At the r2SCAN+SOC level, TaW2 (P63/mmc) shows a N(E) within ~0.4 eV of EF of 0.718 states/eV per atom. At the PBEsol level, orthorhombic CuNpCsS3 (Cmcm) shows a N(E) within ~0.4 eV of EF of 0.999 states/eV per atom, a spin polarisation near the Fermi level of 99.99 % and a max. atomic spin moment ms of 2.921 Bohr magnetons. According to HSE06, O substituting for N (next to 5 Hf and 1 Ti) in monoclinic TiHf2N3 (P2_1/m) (1 in every 12 substituted) has a N(E) within ~0.4 eV of EF of 0.297 states/eV per atom. According to r2SCAN, tetragonal BiInMg2 (P4/mmm) has a N(E) within ~0.4 eV of EF of 0.351 states/eV per atom. According to PBEsol, a neutral missing Sr atom in monoclinic CuMg3Sr (P2_1/m) (supercell size: 60 atoms) has a N(E) within ~0.4 eV of EF of 0.543 states/eV per atom. At the HSE06 level, a neutral missing In atom in cubic InAgNi4 (F-43m) (supercell size: 24 atoms) (remark: not the ground state; doubtful) shows a N(E) within ~0.4 eV of EF of 0.650 states/eV per atom. At the LDA level, tetragonal Al5Rh4Ir (P4/mmm) shows a N(E) within ~0.4 eV of EF of 0.324 states/eV per atom. At the optB86b-vdW level, Ga substituting for Al in Fe2Al3Si (Fd-3m) (1 in 12) shows a N(E) within ~0.4 eV of EF of 0.587 states/eV per atom. At the r2SCAN+SOC level, tetragonal Mo4VSi3 (I4/mcm) shows a N(E) within ~0.4 eV of EF of 0.593 states/eV per atom. According to SCAN, Sb substituting for Al in purple plague (Al2Au) (1 in every 16 substituted) has a N(E) within ~0.4 eV of EF of 0.255 states/eV per atom. At the PBEsol level, Mn substituting for Ti in B11 AgTi (P4/nmm) (1 in every 16 substituted) shows a N(E) within ~0.4 eV of EF of 0.647 states/eV per atom, a spin polarisation near the Fermi level of 10.36 %, a total magnetic moment per cell of 3.416 Bohr magnetons and a max. atomic spin moment ms of 3.010 Bohr magnetons. At the r2SCAN level, neutral interstitial H in rhombohedral TaLa6O12 (R-3) (supercell size: 38 atoms) shows a N(E) within ~0.4 eV of EF of 0.715 states/eV per atom. According to r2SCAN, a neutral La-on-Sr antisite in Sr2Ca3LaTe6 (C2/m) (36-atom cell) has a N(E) within ~0.4 eV of EF of 0.333 states/eV per atom. According to HSE06, PuH3 (P63/mmc) has a N(E) within ~0.4 eV of EF of 0.010 states/eV per atom and a max. atomic spin moment ms of 4.168 Bohr magnetons. At the PBEsol level, a neutral P-on-Cu antisite defect (4-fold site) in triclinic Cu2Zr2P3 (P-1) (supercell size: 28 atoms) shows a N(E) within ~0.4 eV of EF of 0.346 states/eV per atom. According to HSE06, Mo substituting for Zr in ZrB2 (P-3m1) (1 in 18) has a N(E) within ~0.4 eV of EF of 0.132 states/eV per atom.